Calculated properties

B3LYP-D4/C-PCM with no outer waters predicts that [Zr(C₃H₃O₄)(OH)(H₂O)₄]²⁺(aq) (pentagonal bipyramidal, singlet, ligand bound by 2 carboxyl O, protonated at carboxyl O; ligand, in any protonation state: malonate) has a length of the shortest bond between Zr and a carboxyl O of the ligand of 2.094 Å, a longest bond distance between Zr and a carboxyl O of the ligand of 2.229 Å, a bond distance between zirconium and the hydroxyl oxygen of 1.904 Å, a length of the shortest Zr–OH₂ bond of 2.249 Å and a maximum Zr–O(water) bond length of 2.289 Å.